DFT results

r²SCAN on HSE06 geometries run on monoclinic HfO2 (space group P21/c), Ba on Hf's site next to a vacancy of O, charge +1, spin 1/2, on the O site with 3 Hf at a mean 2.08 Å, about C1 symmetry, nucleus: Hf with 7 O at 2.01 to 2.27 Å, 4.07 Å from the atom with the most spin (remark: this charge is never the stable one; the isotropic part lacks core polarization) finished: isotropic ¹⁷⁷Hf hyperfine coupling a = 3.24 MHz, axial ¹⁷⁷Hf hyperfine coupling b (A∥ = a + 2b) = 1.15 MHz
HSE06 run on HfZrO4 (space group Pc, no. 7), complex formed by a H interstitial defect and an Al substitutional on Zr, polar orthorhombic phase, Hf and Zr in alternate (001) planes, charge -1, spin 1/2, about C1 symmetry, nucleus: Hf with 7 O at 2.06 to 2.24 Å, 3.45 Å from the atom with the most spin (remark: hardly checked against measurements for such a metal; this charge is never the stable one; the isotropic part lacks core polarization) finished: isotropic ¹⁷⁷Hf hyperfine coupling a = 29.0 MHz, axial ¹⁷⁷Hf hyperfine coupling b (A∥ = a + 2b) = -0.74 MHz